First-principles data

When an O atom (in HOZn; bonded to H and Zn, and to Hf of the surface) of the adsorbed product of the step O-ZnEt* + H2O → O-Zn(OH)* + C2H6 (earlier: ZnEt2 binds at O-H and loses Et as C2H6) on hydroxylated monoclinic HfO2(-111), with 2.3 terminal OH and 2.3 bridging OH per nm² (coverage 0.76 per nm²) is calculated with r²SCAN on r²SCAN+rVV10 geometries (remark: the product may have lower forms), the O Bader charge (ground state) is -1.28 e, the O Bader charge (core-hole state, incl. hole charge) is -0.84 e and the change in adsorbate Bader electron population from the ground state to the core-hole state (overestimates electron transfer) is 0.29.